At the r2SCAN+rVV10 level, a 3-atom Al cluster on bare monoclinic HfO2(-111) (lowest form found, unreacted with the surface) (remark: this method missed its lab check) shows an E_f/atom, referenced to the bulk metal of 1.00 eV and a per-atom atomization energy of the supported cluster, to free atoms and the bare surface of 2.74 eV.
At the r2SCAN+rVV10 level, a 3-atom Pd cluster on Si(111), with one H on each top Si atom (lowest form found, including any reaction with the surface) (remark: this method missed its lab check; it reacts with the surface, and a lower structure may well be missing; this method wrongly makes the bulk metal magnetic) shows an E_f/atom, referenced to the bulk metal of 0.74 eV.
At the rev-vdW-DF2 level, Mo3 supported on (2×1)-reconstructed Si0.5Ge0.5(100) with a single H bonded to each atom of every surface dimer (lowest form found, including any reaction with the surface) (remark: the same calculation in r2SCAN+rVV10 missed its lab check; an atom lies within the surface; it reacts with the surface, and a lower structure may well be missing) shows an E_f/atom, referenced to the bulk metal of 2.00 eV and a per-atom atomization energy of the supported cluster, to free atoms and the bare surface of 4.76 eV.
At the r2SCAN+rVV10 level, a 4-atom Zn cluster on Ru(0001) (lowest form found, unreacted with the surface) (remark: this method missed its lab check; a larger cell may hold a lower, longer shape) shows an E_f/atom, referenced to the bulk metal of -0.45 eV, a per-atom atomization energy of the supported cluster, to free atoms and the bare surface of 2.14 eV and an energy required to break up into separate 2- and 2-atom clusters on the surface of 0.24 eV.